formula & symmetry & system & method & remark & result \\
\hline
BaBi₂Ta₂O₉ & Cmc2₁ & - & r2SCAN & - & magnetic moment per atom 0.00 μB per atom \\
Pb31SbSe32 & R3m & - & r2SCAN+rVV10 & - & formation energy -0.64 eV/atom \\
Nb5Ge & Cmmm & - & r2SCAN & - & density 8.51 g/cm³; energy above the convex hull of competing phases 65 meV per atom; DOS at the Fermi level 0.70 per eV per atom \\
SrMg₂O₃ & Immm & - & r2SCAN & - & density 4.18 g/cm³; energy above the convex hull of competing phases 70 meV per atom; E_coh 5.19 eV/atom \\
Bi₂OS₂ & P4/nmm & interstitial nickel & r2SCAN+rVV10, against HSE06's band edges & - & donor transition level below the conduction band minimum 0.35 eV; depth of the deepest CTL from the closest band edge 0.35 eV \\
LaIrSb & Pnma & - & r2SCAN & - & formation energy -0.99 eV/atom \\
(1 0 1̄)-oriented Ti₅TaC₅ surface & Cm & - & r2SCAN & - & surface energy σ 2.08 J m-2 \\
(101̄2)-oriented BaSrAu₂Bi₂ surface & P3̄m1 & - & r2SCAN+rVV10 & - & electron work function 3.39 eV \\
BiSbS₃ & Pnma & - & r2SCAN+rVV10 & - & calculated band gap 1.46 eV \\
Bi₇Ge₈NbTe₂₀ & Cm & - & r2SCAN+rVV10 & - & density 7.01 g/cm³; energy above the convex hull of competing phases 73 meV per atom; E_coh 3.13 eV/atom \\
(1 1 0)-oriented Cu₂ZnSiTeS₃ surface & Cm & - & band alignment (HSE06, as a correction to r2SCAN+rVV10) & from the mean of two faces 1.1 eV apart; a learned potential puts a cut that couldn't be used 0.06 J/m² lower & CBM energy above the H⁺/H₂ level at pH 7 (HSE06) 0.53 eV; depth of the valence band edge below the water oxidation level at pH 7 with the HSE06 hybrid functional 0.12 eV; minimum HSE06 band-edge margin of the lowest-energy surface for straddling the water redox potentials at neutral pH 0.12 eV \\
La2Pt3Ge & Pmm2 & - & r2SCAN & - & magnetic moment per atom 0.00 μB per atom \\
Ca₁₆Cr₁₅SeO₄₈ & P1̄ & - & r2SCAN+U & - & average volume per atom 10.5 Å3/atom \\
Ba3MgRu2O9 & P63/mmc & - & r2SCAN & - & bulk modulus 118 GPa \\
Ba₂(CN₂)I₂ & C2/m & - & G0W0 with the Bethe-Salpeter equation (from r2SCAN) & estimated for the indirect exciton, with the direct one at 4.77 eV & calculated optical energy gap from BSE on top of G0W0 4.60 eV \\
Ba₂Ni₂Ga & R3̄m & - & r2SCAN+rVV10 & - & average volume per atom 28.2 Å3/atom \\
(0001)-oriented Mn₃Pd₅Sn₂ surface & R3̄m & - & r2SCAN & - & surface energy σ 1.36 J m-2 \\
(1 0 1)-oriented SrZnO₂ surface & Pnma & - & r2SCAN & - & surface energy σ 0.92 J m-2 \\
(101̄0)-oriented Mg₂ZrIr₃ surface & P3̄m1 & - & r2SCAN & - & surface energy σ 2.19 J m-2 \\
La₂Pd₄GaGe₃ & P4̄m2 & - & r2SCAN & - & formation energy -0.90 eV/atom \\
Cu₄Hg₈AuGa₃S₁₆ & I4̄ & - & r2SCAN & - & magnetic moment per atom 0.00 μB per atom \\
CaNiSb₂ & P4/nmm & - & r2SCAN & - & average volume per atom 23.4 Å3/atom \\
Ti3ZnB4 & Pmmm & (001) surface & the study of adsorption in HSE06+D4 (starting from r2SCAN's structures) & - & HSE06-D4 adsorption energy of CO -4.13 eV \\
ZnGaAsS & R3m & - & r2SCAN+rVV10 & - & magnetic moment per atom 0.00 μB per atom \\